We ran r²SCAN on T-La₂CuO₄ (I4/mmm, #139) and found that its E_form is -2.85 eV atom⁻¹. When γ-InSe (R3m) is calculated with r²SCAN+rVV10, the E_form is -0.65 eV atom⁻¹. Experimentally, it has a formation enthalpy of -118 kJ/mol (rhombohedral, 298 K). When rhombohedral Th₈Tc₃Te₄S (R-3m, #166) is calculated with r²SCAN+rVV10, the E_form is -0.95 eV atom⁻¹. When Zr₂AlC MAX phase is calculated with r²SCAN, the E_form is -0.74 eV atom⁻¹.